Simulation summary

Hg2WO4 (C2/c) by HSE06 → calculated band gap 2.8 eV
BaOsH9 (P63/mmc) by r2SCAN → calculated band gap 0.0 eV
Pb2Cu(AsO4)2 (C2/m) by HSE06 → calculated band gap 3.9 eV
RbInBr6 (P1) by HSE06 → calculated band gap 3.2 eV
Na2HgF4 (I41/amd) by HSE06 → calculated band gap 4.1 eV
La4RuSn (C2/c) by r2SCAN → calculated band gap 0.0 eV
SrMgIrZn2 (P4/mmm) by r2SCAN → calculated band gap 0.0 eV
La2PuS3 (P-3m1) by HSE06 → calculated band gap 0.0 eV
Fr3PaSe8 (I-42m) by r2SCAN+rVV10 → calculated band gap 1.5 eV
TlReF6 (R-3m) by HSE06 → calculated band gap 1.8 eV
Rb3CdPb4 (Pmmn) by r2SCAN → calculated band gap 0.0 eV
Sr(OH)2·H2O (Pmc21) by r2SCAN+rVV10 → calculated band gap 5.0 eV
CsRb2SbSe4 (I-4) by HSE06 → calculated band gap 2.7 eV
KCe2I6 (P-31m) by HSE06 → calculated band gap 0.8 eV
Sr2Ni5B4 (C2/m) by r2SCAN → calculated band gap 0.0 eV
C6H18Cl4P2Re (P21/c) by HSE06 → calculated band gap 2.6 eV
Ce2SiS5 (P21/c) by HSE06 → calculated band gap 3.2 eV [lab value: band gap 2.34 eV (monoclinic)]
Mo4O11 (P1) by r2SCAN+U → calculated band gap 0.8 eV
SrSnGe (P63/mmc) by HSE06 → calculated band gap 0.0 eV
Fr3Lu(PO4)2 (P-3m1) by HSE06 → calculated band gap 6.1 eV
RhAu3Zn6 (P21/m) by r2SCAN → calculated band gap 0.0 eV
Ag3CrCl7 (Cm) by HSE06 → calculated band gap 0.0 eV
Na2S4O6·2H2O (C2) by HSE06 → calculated band gap 4.9 eV
Ca2TeBr2 (P-3m1) by r2SCAN+rVV10 → calculated band gap 2.9 eV
CuCr4RhSe8 (F-43m) by r2SCAN → calculated band gap 0.0 eV
MnInWO6 (P42nm) by HSE06 → calculated band gap 2.3 eV
Ba2Ta2TeO10 (Pbca) by HSE06 → calculated band gap 5.0 eV
Th6OsCl15 (Im-3m) by HSE06 → calculated band gap 0.0 eV
K2ZrGe2O7 (C2/c) by HSE06 → calculated band gap 5.9 eV
Cs3Sc2PuTe6 (C2/m) by r2SCAN+rVV10 → calculated band gap 0.8 eV
Li2CrV(P2O7)2 (P1) by HSE06 → calculated band gap 3.4 eV
VFe2Co (F-43m) by HSE06 → calculated band gap 0.0 eV